Calculations on a C atom (in C13H17HfO; bonded to H, 2 C and Hf; one of 6 alike) of reacted Hf(MeCp)2Me(OMe) (split into C13H17HfO (on Ru) and CH3 (on Ru)) on Ru(0001) (clean surface) (adsorbed at a surface density of 0.63 × 10¹⁴ per cm²) with r2SCAN ΔSCF on r2SCAN+rVV10 geometries (remark: not checked against measurements; other products may be lower; a charge-transfer final state, so the main line may lie higher) yield a core-level C 1s binding-energy shift (relative to C bonded to H, 2 C and Hf in gaseous Hf(MeCp)2Me(OMe), 1.41, 1.42 and 2.49 Å from its heavy neighbours, after adding the adsorbate-free surface's work function) of -0.22 eV and a final-state (screening) part of the C 1s shift (relative to C bonded to H, 2 C and Hf in gaseous Hf(MeCp)2Me(OMe), 1.41, 1.42 and 2.49 Å from its heavy neighbours, after adding the adsorbate-free surface's work function) of -1.92 eV.
With r2SCAN meta-GGA, we obtain for a Ga atom (bonded to 4 O at 1.79 to 1.89 Å) in low-density non-crystalline InGaZnO4 (mass density 5.53 g/cm³) (defect-free, melt-quenched sample 5) (remark: such values missed their lab check; a learned potential made the glass) a C_Q(⁷¹Ga) of -18.0 MHz and an EFG asymmetry parameter η of 0.25.
Calculations on the fluorine interstitial in zinc-blende GeSi (ordered model, q = -1) with GGA-PBEsol yield a 4th to 6th shortest F–Ge interatomic distance of 2.91 Å and a bond-stretching force constant k between F and its 4th through 6th closest Ge atoms of 0.7 eV/Å².
With r2SCAN with HSE06 band edges, we obtain for Ir on Ti's site in rutile TiO2 (P42/mnm) (in the growth that favours it most, with chemical potentials relative to the elements of -0.66 eV for Ir and -7.76 eV for Ti) (remark: not checked against measurements) an E_f(q = +3, E_F = E_VBM) of -2.52 eV, an E_f(q = +2, E_F = E_VBM) of -1.95 eV, an E_f(q = +1, E_F = E_VBM) of -0.92 eV, an E_f(q = 0, E_F = E_VBM) of 0.62 eV, an E_f(q = -1, E_F = E_VBM) of 2.45 eV and an energy of defect formation with the Fermi level at the gap centre of 0.62 eV.
Calculations on the aqueous half-reaction [Cu(C2O4)2(H2O)]²⁻ + e⁻ ⇌ [Cu(C2O4)2]³⁻ + H2O (ligand, in any protonation state: oxalate) with ωB97M-V/SMD//B3LYP-D4 with no outer waters and a literature proton hydration energy (remark: this method missed its lab check; the method's mean absolute error on like measurements is 0.49 V) yield a standard reduction potential vs. SHE of -0.43 V.
With HSE06 hybrid DFT, we obtain for the nickel interstitial in m-hafnia (charge +1, spin 1/2, about Ci symmetry, nucleus: O with 1 Ni at 1.99 Å and 3 Hf at 2.11 to 2.16 Å, 1.99 Å from the atom with the most spin, mean of 2 alike) an a_iso(¹⁷O) of -33.5 MHz, an electron–nuclear dipolar coupling constant T for ¹⁷O (A∥ = A_iso + 2T) of -7.08 MHz, a ¹⁷O quadrupolar coupling constant C_Q of 2.10 MHz, an EFG asymmetry parameter η of 0.83, a N↑ − N↓ in the atom's Voronoi cell of 0.035 electrons and a N_s↑ − N_s↓ in the atom's PAW sphere of 0.004 electrons.
With r2SCAN with spin–orbit coupling + Boltzmann transport with a constant relaxation time, we obtain for B3Mo3Ni (Cmcm) (r²SCAN geometry, a < b < c setting) (remark: the same calculation in r2SCAN missed its lab check on Hall coefficients for a constant mean free path) an ordinary Hall effect (OHE) coefficient in a weak a-axis magnetic field at 295 K (negative for electrons) of -2.92 ×10⁻¹⁰ m³/C, an ordinary low-field Hall coefficient R_H for B ∥ b at 295 K (negative for electrons) of -1.68 ×10⁻¹⁰ m³/C, a low-field ordinary Hall coeff. (295 K, B ∥ c, n-type negative) of -4.43 ×10⁻¹⁰ m³/C and a direction-averaged ordinary low-field Hall coefficient R_H at 295 K (negative for electrons) of -3.01 ×10⁻¹⁰ m³/C.
Calculations on an O atom (bonded to 1 In, 1 Ga and 2 Zn; 2.57 Å from the defect) at an O vacancy holding one H (charge +1; as H on metal; the missing O was bonded to 1 In, 1 Ga and 2 Zn; nearest metals Zn at 1.9 Å, Zn at 1.9 Å, In at 2.3 Å, Ga at 2.9 Å and Ga at 3.6 Å) in amorphous In-Ga-Zn-O (In:Ga:Zn = 1:1:2) with HSE06 on r2SCAN geometries (remark: such values missed their lab check; a learned potential made the glass; the sign means little, as η is near 1) yield a C_Q(¹⁷O) of -2.11 MHz.
Calculations on mode I cleavage on (100) in silicon (Fd-3m) (split where the atomic layer spacing is 1.36 Å) with r2SCAN meta-GGA (remark: on a k-mesh that may miss the band edges) yield a calculated E_g (rigid opening δ = 0.15 Å) of 0.66 eV, a calculated E_g (rigid opening δ = 0.3 Å) of 0.44 eV, a calculated E_g (rigid opening δ = 0.45 Å) of 0.13 eV, a calculated E_g (rigid opening δ = 0.6 Å) of 0.00 eV, a calculated E_g (rigid opening δ = 0.8 Å) of 0.00 eV and a calculated E_g (rigid opening δ = 1.05 Å) of 0.00 eV.
With transition-state theory on optB88-vdW//r2SCAN+rVV10, we obtain for tetrakis(dimethylamido)hafnium adsorbed on a full inhibitor layer of butyl(dimethylamino)dimethylsilane (bound by SiMe2(nBu)(NMe2) + H* → SiC6H15* + C2H7N; 2.1 per nm²), less one molecule per cell, on amorphous SiO2 with 4.1×10¹⁴ OH/cm² (1.45 nm² surface unit cell, gas-phase pressure of 10 Pa) (remark: not checked against measurements; one patch of a glass that a learned potential made; the slab has a lower form; with estimated vibrations) a log10 θ_eq of the intact molecule at 250 °C, neglecting reactions of -2.2.
With RPBE, we obtain for an O vacancy near the interface of SiO2 on the polar faces of 4H-SiC (0.4 Å into the amorphous SiO2 from interface 2, the C face, (000-1), of 4H-SiC against SiO2, total charge 0, reaction: Si-C + H2O → Si-OH + H-C) (remark: one path at one site in one model; not checked against measurements) an E_IS − E(site⁰) − E(H2O, gas) of 1.86 eV, a saddle-point energy relative to the neutral site and H2O at infinite separation of 2.04 eV and a final-state energy, E_FS, with the bare neutral site and H2O in the gas phase as the energy zero of -1.08 eV.
Calculations on *SiH3SiH2 → *SiH3 + *SiH2 on the Si-terminated (10-12) facet of NbSi2 with harmonic transition-state theory on rev-vdW-DF2 (remark: this method missed its lab check on barriers; the surface itself rearranges; the barrier may be far too high, as the path may not begin at the reactant's lowest pose) yield a base-10 logarithm of the forward reaction rate constant in s⁻¹ at 200 °C of 4.1, a base-10 logarithm of the forward reaction rate constant in s⁻¹ at 300 °C of 5.8, a base-10 logarithm of the forward reaction rate constant in s⁻¹ at 400 °C of 6.9 and a log10 of the site-normalized backward rate constant in s⁻¹ at unit coverages, 300 °C of 2.9.
With transition-state theory on rev-vdW-DF2//r2SCAN+rVV10 (no better than guessing on published processes), we obtain for the initial uptake of bis(cyclopentadienyl)ruthenium after the inhibitor butanethiol (100 Pa; a layer with a one-molecule gap in each cell wherever it stays) on bare TiN(100) surface relative to an amorphous Si3N4 surface with NH2 and NH densities of 4.3 and 4.3 nm⁻² (precursor partial pressure 10 Pa) (remark: this method missed its lab check on sticking probabilities; first steps on ideal surfaces, not a film's selectivity; one patch of a glass that a learned potential made; the limits are for a further step that takes 1 s or no time; the slab has a lower form; this approach missed its lab check on selectivity; uptake on TiN(100) may be too low) a lower limit of log10 of the uptake rate on TiN(100) over that on Si3N4 at 150 °C of -23.0, a lower limit of log10 of the uptake rate on TiN(100) over that on Si3N4 at 250 °C of -18.7, a lower limit of log10 of the uptake rate on TiN(100) over that on Si3N4 at 350 °C of -15.5, an upper-bound log10 uptake-rate ratio TiN(100)/Si3N4 at 150 °C of -19.3, an upper-bound log10 uptake-rate ratio TiN(100)/Si3N4 at 250 °C of -15.5 and an upper-bound log10 uptake-rate ratio TiN(100)/Si3N4 at 350 °C of -12.8.
With scalar-relativistic r2SCAN, we obtain for an isolated I⁰–Re⁰ atom pair (pair potential normalized to the Coulomb repulsion of the bare nuclei, lowest electronic state obtained) (remark: not checked against measurements) a V(r)/[Z₁Z₂e²/(4πε₀r)] at a separation of 0.4 Å of 0.0596, a V(r)/[Z₁Z₂e²/(4πε₀r)] at a separation of 0.45 Å of 0.0465, a V(r)/[Z₁Z₂e²/(4πε₀r)] at a separation of 0.5 Å of 0.0370, a V(r)/[Z₁Z₂e²/(4πε₀r)] at a separation of 0.6 Å of 0.0245, a V(r)/[Z₁Z₂e²/(4πε₀r)] at a separation of 0.7 Å of 0.0164 and a V(r)/[Z₁Z₂e²/(4πε₀r)] at a separation of 0.8 Å of 0.0112.
With scalar-relativistic r2SCAN, we obtain for an isolated S⁰–Os⁰ atom pair (lowest of the calculated electronic states) an energy gap between the two lowest electronic configurations found at 1.5 Å of 0.47 eV, an energy gap between the two lowest electronic configurations found at 1.6 Å of 0.12 eV, an energy gap between the two lowest electronic configurations found at 1.8 Å of 0.04 eV and an energy gap between the two lowest electronic configurations found at 2 Å of 0.15 eV.
With LDA on r2SCAN+rVV10 geometries, we obtain for a free-standing (011) film of 8 cation layers cut from polar orthorhombic (Pca21) Hf0.5Zr0.5O2 (polar axis c, Hf and Zr in alternate planes, with 3 HCl taken up on each face per 37 Å² cell) (remark: not checked against measurements; includes the effect of the field from its faces' net charge; it may have no barrier to the lower form; only metastable) a slab energy in excess of the bulk crystal and free HCl at 0 K, divided by the total area of both surfaces of -0.257 J/m2 and an energy above the monoclinic bulk (space group P21/c), with HCl referenced to the free molecule at 0 K of -31.7 meV per cation.
With ωB97M(2)//PBE0-D3(BJ), we obtain for the gas-phase reaction Zr(OMe)4(OMe2) → Zr(OMe)4 + Me2O (remark: not checked against measurements) a bond dissociation enthalpy, ΔH_298 of 45.0 kJ mol⁻¹.
With DD-r2SCAN, we obtain for the vacancy–hydrogen complex (Va_{O}–H_{i}) in zinc(II) oxide (spin state with total moment 1 μB for defect charge +2 and 0 μB for defect charge +1, metastable form of the defect at charge +1) (remark: one charge is never the lowest (negative U); the pair isn't bound at some charges; from an extrapolated curve; such barriers missed their lab check, and real ones can be far lower) a classical activation energy for hole capture at charge +1, from the CC diagram of 0.02 eV.
With transition-state theory on optB88-vdW//r2SCAN+rVV10, we obtain for the reaction Hf(NMe2)4 → C8H23HfN4* + H* (by C-H scission; Hf(NMe2)4 = tetrakis(dimethylamido)hafnium) at a full inhibitor layer of butanethiol (bound by BuSH → C4H9S* + ½ H2; 5.4 per nm²) on bare Pt(111) (1.67 nm² cell, gas at 10 Pa) (remark: not checked against measurements; a higher saddle may lie on the way; a surface atom is drawn up, over an unknown barrier; an unconfirmed saddle; with estimated vibrations) an Arrhenius activation energy referenced to the adsorbed state at 250 °C of 2.31 eV, a base-10 logarithm of the unimolecular rate constant from the adsorbed state in s⁻¹ at 250 °C of -13.0 and a log10 of the reaction probability at 250 °C of -25.4.
With scalar-relativistic Hartree-Fock, we obtain for an isolated Cs⁰–Hg⁰ atom pair (zero of energy at infinitely separated atoms, lowest electronic state obtained) (remark: not checked against measurements) an E_int at R = 0.9 Å of 599.3 eV, an E_int at R = 1 Å of 381.7 eV, an E_int at R = 1.1 Å of 245.9 eV, an E_int at R = 1.2 Å of 161.4 eV, an E_int at R = 1.3 Å of 108.2 eV and an E_int at R = 1.4 Å of 73.92 eV.
Calculations on single-atom W on a free-standing graphene monolayer with a 4-atom vacancy (central C + 3 first neighbours) with r2SCAN+rVV10 (remark: this method missed its lab check) yield a −ΔE_ads at the most stable site, relative to the free atom of 6.61 eV, a lowest-energy-site energy with respect to bulk tungsten of 1.75 eV and an energy of the most strongly bound site measured from the adatom state on the pristine sheet of -6.02 eV.
Calculations on the reaction SiH2Br* → SiHBr* + H* on Mo/Si-terminated tetragonal MoSi2(110) with RPBE//rev-vdW-DF2 (remark: not checked against measurements) yield an energy of reaction with all species adsorbed separately of -0.08 eV.
With HSE06 hybrid DFT, we obtain for La_Mo in Mo(110)/a-SiO2/Mo(110) (O excess of 1.8 nm⁻²) (interface #1, 1.6 Å from the electrode's outermost atomic layer, first shell of 6 Mo and 2 O, 8.9×10¹³/cm²) (remark: one site in one model; the defect moves or rebonds away from this site; includes a wider rearrangement of the stack; only its sign was checked against measurements) an electron barrier shift (positive for an increase in effective work function) of -0.61 eV.
Calculations on an O atom (bonded to 1 In, 1 Ga and 2 Zn; 2.94 Å from the defect) at an O vacancy holding one H (charge +1; as H on metal; the missing O was bonded to 1 In, 1 Ga and 1 Zn; nearest metals Ga at 1.8 Å, In at 2.1 Å, Zn at 2.4 Å, In at 3.2 Å and Zn at 3.3 Å) in amorphous In-Ga-Zn-O (In:Ga:Zn = 4:2:3) with r2SCAN meta-GGA (remark: not checked against measurements; a learned potential made the glass; without the cell's charged background, about 0.2 eV higher per unit of positive charge; with the core hole its sign may differ) yield an initial-state O 1s core-level binding energy shift relative to the O average in the defect-free film of 0.55 eV and a defect-induced initial-state shift in the O 1s binding energy of the same atom of 0.08 eV.
Calculations on InAs (F-43m) with Ge on 3.12% of the As sites (5.6×10²⁰ cm⁻³) (periodic array of neutral dopants, at the undoped r2SCAN+rVV10 lattice, no spin-orbit coupling) with r2SCAN meta-GGA (remark: not checked against measurements) yield a depth of E_F below the valence-band edge for rigid undoped-host bands with the same hole count of 0.182 eV and a density of states at E_F with the host bands unperturbed and E_F shifted to give the same hole concentration of 4.7e+21 per eV per cm³.
With HSE06 on r2SCAN+rVV10 geometries, we obtain for Y-doped CaTiO3 perovskite with 1 Y on Ti sites and 1 interstitial hydrogen per 8 f.u. (lowest-energy config. found, stress σ = 0, s.g. P1) (remark: not checked against measurements) a calculated energy band gap of 4.14 eV.
Calculations on AlF3 adsorbed on Rh(111) with detailed balance with unit sticking on RPBE//rev-vdW-DF2 (remark: the same calculation in rev-vdW-DF2 missed its lab check on binding energies) yield a log10(k_des/s⁻¹) at 200 °C of 10.7, a log10(k_des/s⁻¹) at 300 °C of 11.6 and a log10(k_des/s⁻¹) at 400 °C of 12.2.
Calculations on a free-standing 1.66 nm diameter [110] nanowire of NiSi2 (Fm-3m) (63 atoms per repeat, as Ni21Si42, 300 K, current along the wire) with r2SCAN meta-GGA (remark: not checked against measurements) yield a ballistic Landauer conductance of 14.9 G₀, a ballistic Landauer conductance per cross-sectional area G/A of 0.538 ×10¹⁵ S/m², a Sharvin conductance per unit area relative to the bulk value of 0.976 and a conductivity relative to bulk at the same constant relaxation time of 0.848.
Calculations on Ta(NH3)I(ads) → TaI(ads) + NH3(ads) on ε-TaN(10-11) (N termination) with rev-vdW-DF2 (remark: this method missed its lab check) yield an activation energy from the adsorbed reactant of 0.67 eV.
With CCSD(T)//PBE0-D3(BJ), we obtain for the gas-phase reaction Hf(MeCp)Me3 → Hf(MeCp)Me2 + Me (remark: not checked against measurements) a bond dissociation enthalpy, ΔH_298 of 326.1 kJ mol⁻¹.
With harmonic transition-state theory on r2SCAN+rVV10//rev-vdW-DF2, we obtain for cyclo[CH(SiCl)CHCHCHCH](ads) → cyclo[CH(Si)CHCHCHCH](ads) + Cl(ads) on the Si-terminated (111) surface of C54-TiSi2 (remark: the same calculation in rev-vdW-DF2 missed its lab check on barriers) a base-10 logarithm of the forward reaction rate constant in s⁻¹ at 200 °C of 2.6, a base-10 logarithm of the forward reaction rate constant in s⁻¹ at 300 °C of 4.0, a base-10 logarithm of the forward reaction rate constant in s⁻¹ at 400 °C of 5.0 and a log10 of the site-normalized backward rate constant in s⁻¹ at unit coverages, 300 °C of 7.2.
With HSE06 on r2SCAN geometries, we obtain for an O atom (bonded to 1 Ga and 3 Zn; 3.97 Å from the defect) at interstitial H (charge -1; as a hydroxyl; nearest metals Ga at 2.4 Å, Zn at 2.5 Å, Zn at 2.6 Å, Zn at 2.7 Å and Ga at 2.9 Å) in amorphous In-Ga-Zn-O (In:Ga:Zn = 1:3:6) (remark: such values missed their lab check; a learned potential made the glass; metals trap two of the electrons, and in HSE06 such forms are almost never as stable as charge +1; includes a lasting rearrangement of the glass) a C_Q(¹⁷O) of 2.98 MHz.